Simulation summary

With PBEsol+SOC, we obtain for the (110) surface of CrMn2Si (Fm-3m) (3.9 Å film) (remark: doubtful) a γ_surf of 2.71 J m⁻². Calculations on the (101̄0) Al₆Sc₂Y surface (P6/mmm, #191) (6.7 Å thick) with DFT-PBEsol yield a γ_surf of 1.42 J m⁻². With DFT-PBEsol, we obtain for the (001) surface of Sc3GeTe2 (Fddd) (18.0 Å film) a γ_surf of 1.41 J m⁻². Calculations on the (11-20) surface of CsBrF6 (R-3m) (8.6 Å film) with DFT-r2SCAN yield a γ_surf of 0.12 J m⁻². With DFT-HSE06, we obtain for the (001) MnNi₂ surface (I4₁/amd, #141) (10.8 Å thick) (remark: doubtful: it includes the strain energy of another functional's geometry) a γ_surf of 1.36 J m⁻². With DFT-PBEsol, we obtain for the (110) Au₅La₄Y surface (P4/mmm, #123) (10.4 Å thick) a γ_surf of 0.84 J m⁻². Calculations on the (101̄0) Al₃IrRu₂Sc₃ surface (P6̄2m, #189) (5.9 Å thick) with DFT (LDA) (remark: doubtful: it includes the strain energy of another functional's geometry) yield a γ_surf of 1.89 J m⁻². Calculations on the (100) IrPd₃Pt₄ surface (I4/mmm, #139) (9.7 Å thick) with PET-OMat-S (machine-learned potential) yield a γ_surf of 1.88 J m⁻².